Simulation summary

r2SCAN+rVV10 with HSE06 band edges run on cubic LiCl(100)/hexagonal AlN(10-10) heterointerface finished: barrier height for holes going from the film to the substrate = -1.85 eV, barrier height for electrons going from the substrate to the film = 0.399 eV
r2SCAN+rVV10 with HSE06 band edges run on tetragonal HfGeO4(112)/tetragonal YPO4(100) heterointerface finished: barrier height for holes going from the film to the substrate = 0.349 eV, barrier height for electrons going from the substrate to the film = -1.28 eV
r2SCAN+rVV10 with HSE06 band edges run on Pa-3 MgSe2(110) on Fm-3m RbI(110) finished: barrier height for holes going from the film to the substrate = 1.28 eV, barrier height for electrons going from the substrate to the film = -0.655 eV
r2SCAN+rVV10 with HSE06 band edges run on rhombohedral NaLuS2(10-14)/tetragonal CuInS2(110) heterointerface finished: barrier height for holes going from the film to the substrate = -1.00 eV, barrier height for electrons going from the substrate to the film = 1.06 eV
r2SCAN+rVV10 with HSE06 band edges run on I-42d AgAlS2(101) on Fm-3m BaF2(110) finished: barrier height for holes going from the film to the substrate = 3.40 eV, barrier height for electrons going from the substrate to the film = -2.25 eV
r2SCAN+rVV10 with HSE06 band edges run on orthorhombic Na2PtO2(001)/orthorhombic YScO3(100) heterointerface finished: barrier height for holes going from the film to the substrate = 1.78 eV, barrier height for electrons going from the substrate to the film = -1.33 eV
r2SCAN+rVV10 with HSE06 band edges run on tetragonal AlInP2(100) [zincblende (110)]/monoclinic Cu2GeSe3(010) heterointerface finished: barrier height for holes going from the film to the substrate = -0.789 eV, barrier height for electrons going from the substrate to the film = 0.915 eV
r2SCAN+rVV10 with HSE06 band edges run on F-43m ZnSe(110) on I4/mmm Ba4Sb2O(001) finished: barrier height for holes going from the film to the substrate = -1.24 eV, barrier height for electrons going from the substrate to the film = 0.142 eV
r2SCAN+rVV10 with HSE06 band edges run on Immm Rb2PtS2(011) on Fm-3m Mg2Si(110) finished: barrier height for holes going from the film to the substrate = -1.81 eV, barrier height for electrons going from the substrate to the film = 0.0656 eV
r2SCAN+rVV10 with HSE06 band edges run on cubic GaSb(110)/orthorhombic Sc2Se3(001) heterointerface finished: barrier height for holes going from the film to the substrate = 1.00 eV, barrier height for electrons going from the substrate to the film = 0.369 eV
r2SCAN+rVV10 with HSE06 band edges run on rhombohedral RbYS2(10-14)/cubic BaSnO3(110) heterointerface finished: barrier height for holes going from the film to the substrate = 2.23 eV, barrier height for electrons going from the substrate to the film = 2.87 eV
r2SCAN+rVV10 with HSE06 band edges run on cubic ZrO2(111)/cubic SrSe(100) heterointerface finished: barrier height for holes going from the film to the substrate = -2.30 eV, barrier height for electrons going from the substrate to the film = -0.249 eV
r2SCAN+rVV10 with HSE06 band edges run on tetragonal Ca4As2O(001)/cubic InAs(110) heterointerface finished: barrier height for holes going from the film to the substrate = 0.0610 eV, barrier height for electrons going from the substrate to the film = 1.63 eV
r2SCAN+rVV10 with HSE06 band edges run on P21/c Ba3P14(010) on P21/m TiS3(001) finished: barrier height for holes going from the film to the substrate = 0.376 eV, barrier height for electrons going from the substrate to the film = 1.72 eV
r2SCAN+rVV10 with HSE06 band edges run on hexagonal GaN(10-10)/orthorhombic MgSiN2(100) heterointerface finished: barrier height for holes going from the film to the substrate = 0.689 eV, barrier height for electrons going from the substrate to the film = -1.70 eV
r2SCAN+rVV10 with HSE06 band edges run on cubic BaO(100)/cubic VFeSb(110) heterointerface finished: barrier height for holes going from the film to the substrate = -2.21 eV, barrier height for electrons going from the substrate to the film = -0.432 eV
r2SCAN+rVV10 with HSE06 band edges run on cubic CdSe(110)/cubic PbTe(100) heterointerface finished: barrier height for holes going from the film to the substrate = -0.903 eV, barrier height for electrons going from the substrate to the film = 0.102 eV
r2SCAN+rVV10 with HSE06 band edges run on orthorhombic PtO2(100)/tetragonal Ga2AsP(112) [zincblende (110)] heterointerface finished: barrier height for holes going from the film to the substrate = -0.625 eV, barrier height for electrons going from the substrate to the film = -0.272 eV
r2SCAN+rVV10 with HSE06 band edges run on trigonal MgI2(0001)/rhombohedral RbLaO2(0001) heterointerface finished: barrier height for holes going from the film to the substrate = -3.30 eV, barrier height for electrons going from the substrate to the film = -3.91 eV
r2SCAN+rVV10 with HSE06 band edges run on cubic GaAs(110)/cubic SrS(100) heterointerface finished: barrier height for holes going from the film to the substrate = 1.24 eV, barrier height for electrons going from the substrate to the film = -0.869 eV
r2SCAN+rVV10 with HSE06 band edges run on tetragonal HfO2(101)/cubic InSb(110) heterointerface finished: barrier height for holes going from the film to the substrate = -4.20 eV, barrier height for electrons going from the substrate to the film = 1.89 eV
r2SCAN+rVV10 with HSE06 band edges run on monoclinic VS4(010)/monoclinic Zn2V2O7(110) heterointerface finished: barrier height for holes going from the film to the substrate = 2.61 eV, barrier height for electrons going from the substrate to the film = 0.720 eV
r2SCAN+rVV10 with HSE06 band edges run on cubic NbFeSb(110)/cubic HfO2(110) heterointerface, fit 2 finished: barrier height for holes going from the film to the substrate = 3.10 eV, barrier height for electrons going from the substrate to the film = -1.07 eV
r2SCAN+rVV10 with HSE06 band edges run on Cmcm InVO4(112) on Cmcm TlI(010) finished: barrier height for holes going from the film to the substrate = -2.42 eV, barrier height for electrons going from the substrate to the film = -0.0186 eV